Simulation summary

- wurtzite AlN [P63mc], Sb on N's site, charge +1, spin 1/2, about C3v symmetry, nucleus: Al with 3 N at 1.86 to 1.87 Å and 1 Sb at 2.39 Å, 2.39 Å from the atom with the most spin, mean of 3 alike: HSE06 quadrupole coupling eQVzz/h of ²⁷Al 7.00 MHz, field-gradient asymmetry η 0.48, net spin on the atom (in its Voronoi cell) 0.018 electrons, net p spin on the atom (in its PAW sphere) 0.002 electrons, net d spin on the atom (in its PAW sphere) 0.003 electrons
- α-Al2O3 [R-3c, No. 167], Se on the O site (Se_O), charge +1, spin 1/2, about C2 symmetry, nucleus: Al with 5 O at 1.76 to 2.12 Å and 1 Se at 2.33 Å, 2.33 Å from the atom with the most spin, mean of 2 alike: r2SCAN on HSE06 geometries (remark: this charge is never the stable one) quadrupole coupling eQVzz/h of ²⁷Al -8.98 MHz, net spin on the atom (in its Voronoi cell) 0.022 electrons